Within RPBE//rev-vdW-DF2, adsorbed Ru(cyclo-C(CHCH3)CHCHCHCH) on the (10-11) facet of ruthenium (remark: the same calculation in rev-vdW-DF2 missed its lab check) is found to have a formation energy referenced to solid Ru and gas-phase CH4 and H2 of 7.86 eV. Within optB88-vdW//rev-vdW-DF2, atomic Si adsorbed on Si-terminated C54-TiSi2(111) (remark: the same calculation in rev-vdW-DF2 missed its lab check; the surface itself rearranges) is found to have an energy of formation from SiH4(g) and H2(g) of 0.15 eV. a single N-for-O substitution in an amorphous InGaZnO4 model obtained by cooling at 270 K ps⁻¹ (Fermi level at Ec, reference states 1/2 N2 and 1/2 O2, first shell of the O site before defect formation: Ga 1.88 Å, In 2.08 Å, Zn 2.28 Å, In 2.36 Å) was studied in HISS (remark: a learned potential made the glass; not checked against measurements, and a related check on crystals missed; one site in one model), where its formation energy at charge -1 equals 3.34 eV. H* on Mo(110) with 6.2 pre-adsorbed O* per nm² (simulation cell of 1.12 nm² in the surface plane) was studied in rev-vdW-DF2 (remark: this method missed its lab check on clean surfaces), where its formation energy w.r.t. H2 gas equals -0.52 eV and its change in adsorption energy relative to the clean surface (positive = weaker binding) equals 0.19 eV. Within optB88-vdW//rev-vdW-DF2, Al(CH3CH(CH2)CH3)Br adsorbed on Al-terminated γ-TiAl(110) (remark: the same calculation in rev-vdW-DF2 missed its lab check) is found to have an E_form using solid Al and HBr, CH4 and H2 gases as references of -0.20 eV. additional C adatom on Ir(111) already carrying 3.9 C atoms/nm² (simulation cell of 1.03 nm² in the surface plane) was studied in rev-vdW-DF2 (remark: this method missed its lab check on clean surfaces; the search may have missed a lower arrangement of the layer), where its energy of formation from CH4(g) and H2(g) equals 2.18 eV and its change in adsorption energy relative to the clean surface (positive = weaker binding) equals 0.80 eV. surface-bound CH2 on aluminum-terminated Al3Ti(110) was studied in rev-vdW-DF2 (remark: this method missed its lab check), where its energy of formation from CH4(g) and H2(g) equals 0.82 eV. Within RPBE//rev-vdW-DF2, atomic N adsorbed on N/Ti-terminated TiN(100) (remark: the same calculation in rev-vdW-DF2 missed its lab check) is found to have an energy of formation from NH3(g) and H2(g) of 2.20 eV. nitrogen incorporated in place of oxygen in an amorphous In-Ga-O network (In-to-Ga ratio of 3 to 1) (on a threefold O site with Ga (1.81, 1.99 Å) and In (2.10 Å) neighbors in the defect-free host, Fermi energy at the conduction band edge, with respect to ½N2 and ½O2) was studied in HSE06 (remark: a learned potential made the glass; not checked against measurements, and a related check on crystals missed; one site in one model), where its formation energy at charge +1 equals 4.58 eV. NH_ads on rhodium (111) was studied in rev-vdW-DF2 (remark: this method missed its lab check), where its energy of formation from NH3(g) and H2(g) equals -0.25 eV. Within HSE06, nitrogen incorporated in place of oxygen in an amorphous In-Ga-O network (In-to-Ga ratio of 1 to 5) (for EF at the conduction band minimum and ½N2 and ½O2 reservoirs, at the oxygen site formerly bound to gallium at 1.85, 1.90 and 1.91 Å) (remark: a learned potential made the glass; not checked against measurements, and a related check on crystals missed; one site in one model) is found to have a formation energy at charge +1 of 5.78 eV and a formation energy at charge -1 of 2.53 eV. surface-bound SiH3SiH2SiH2 on PtSi (011) in the b < a < c axis setting, Si-terminated was studied in rev-vdW-DF2 (remark: this method missed its lab check), where its energy of formation from SiH4(g) and H2(g) equals -1.06 eV. Within rev-vdW-DF2, ring-C6 adsorbed on Si-terminated tetragonal MoSi2(112) (ring-C6: a ring of bare carbon atoms) (remark: this method missed its lab check; a pose that displaces a surface atom is lower) is found to have an energy of formation from CH4(g) and H2(g) of 11.98 eV. Al(acac) adsorbed on Al/Rh-terminated RhAl(110) (acac: acetylacetonate) was studied in r²SCAN+rVV10//rev-vdW-DF2 (remark: the same calculation in rev-vdW-DF2 missed its lab check), where its E_form using solid Al and CH4, H2O and H2 gases as references equals 2.41 eV. cyclo[CH(SiH)CHCHCHCH] adsorbed on Ni/Si-terminated NiSi(111) was studied in rev-vdW-DF2 (remark: this method missed its lab check), where its formation energy E_f with respect to gaseous SiH4, CH4 and H2 equals 4.20 eV. CCHCHCHCCC* on Al/Ni-terminated NiAl(110) was studied in r²SCAN+rVV10//rev-vdW-DF2 (remark: the same calculation in rev-vdW-DF2 missed its lab check), where its energy of formation from CH4(g) and H2(g) equals 11.16 eV. N on O's site in amorphous Ga-Zn oxide (Ga:Zn = 1:5) (at an O site originally bonded to Zn at 1.85 Å, Zn at 1.94 Å, Zn at 2.02 Å, Zn at 2.44 Å, Fermi level at the conduction band minimum, against ½N2 and ½O2) was studied in DD-PBE0 (remark: a learned potential made the glass; not checked against measurements, and a related check on crystals missed; one site in one model; includes a lasting rearrangement of the glass), where its formation energy at charge -1 equals 2.87 eV. N on O's site in amorphous In-Ga-Zn oxide (In:Ga:Zn = 2:1:2) (at an O site originally bonded to Ga at 1.80 Å, Zn at 1.96 Å, In at 2.10 Å, Fermi level at the conduction band minimum, against ½N2 and ½O2) was studied in HISS (remark: a learned potential made the glass; not checked against measurements, and a related check on crystals missed; one site in one model), where its formation energy at charge +1 equals 6.54 eV and its formation energy at charge -1 equals 4.08 eV. CH2N_ads on platinum (111) was studied in r²SCAN+rVV10//rev-vdW-DF2 (remark: the same calculation in rev-vdW-DF2 missed its lab check), where its formation energy E_f with respect to gaseous CH4, NH3 and H2 equals 1.39 eV. an O vacancy near the interface of HfO2/SiO2 on Si(001) (0.5 Å into the amorphous SiO2 from interface 2, the first interface of SiO2 with HfO2, at a site bonded to 2 Hf + 1 Si, Fermi level at the VBM of Si, against O2 molecules) was studied in HISS (remark: one site in one model; the defect moves or rebonds away from this site; not checked against measurements), where its formation energy of the defect with charge q = +2 equals 3.88 eV. AlH2(N(CH3)3) adsorbed on Al/Ir-terminated IrAl(110) was studied in optB88-vdW//rev-vdW-DF2 (remark: the same calculation in rev-vdW-DF2 missed its lab check; a bond is so stretched that an adsorbate may be little more than its pieces; some starts fell apart, so it may be short-lived), where its E_form using solid Al and CH4, NH3 and H2 gases as references equals -0.67 eV. Within r2SCAN, a-InGaZnO (In:Ga:Zn = 3:1:2) with one O atom replaced by F (on a threefold O site with Zn (1.93, 1.94 Å) and In (2.05 Å) neighbors in the defect-free host, Fermi energy at the conduction band edge, with respect to ½F2 and ½O2) (remark: a learned potential made the glass; not checked against measurements; one site in one model) is found to have a formation energy at charge +1 of -1.18 eV.